First-principles data

r²SCAN+rVV10 predicts that Ce2H2IBr3 [P3m1] has a magnetization M of 0.00 μ_B/atom.

r²SCAN+rVV10 shifted to the HSE06 gap predicts that AgIn5S8 [C2] has a theoretical offset of the absorption onset above the band gap of 0.18 eV, an optical absorption edge at 10 μm⁻¹ (direct transitions only) of 3.21 eV, an α_dir(589 nm) of 2.4 per μm and a photovoltaic efficiency limit of a 0.5 μm film from direct optical transitions of 24.2 %.

r2SCAN predicts that SrYAg10 [Pmmm] has an Y 4d electron count per atom (filled states) of 2.0, an occupied Y 4d band centre relative to EF of -2.21 eV, an Ag 4d electron count per atom (filled states) of 9.9 and an occupied Ag 4d band centre relative to EF of -4.93 eV.

r²SCAN+rVV10 predicts that Rb2LiIrCl6 [P-3m1] has an atomisation energy per atom including spin-orbit effects of 3.50 eV/atom.

r2SCAN predicts that Zr4ZnC2S [P-6m2] has a minimum Zr–C interatomic distance of 2.31 Å, a minimum Zr–S interatomic distance of 2.68 Å and a minimum Zr–Zn interatomic distance of 3.01 Å.

r²SCAN+U predicts that CaV2O5 [Cmcm] has an average Bader volume of Ca of 12.7 Å^3, an average Bader volume of V of 8.2 Å^3 and an average Bader volume of O of 16.8 Å^3.

r2SCAN predicts that ScCuSn2 [Cmcm] has an Im ε_inter at ħω = 3 eV of 15 and an Im ε_inter at ħω = 5 eV of 8.5.

r2SCAN gives MoNi2Rh [Pnma] a shear elastic modulus of 96.5 GPa, a Young's modulus E of 258 GPa, a Poisson's coefficient ν of 0.34, a theoretical density of 10.6 g/cm³, a bulk modulus B of 266 GPa and a universal elastic anisotropy (AU) of 0.34.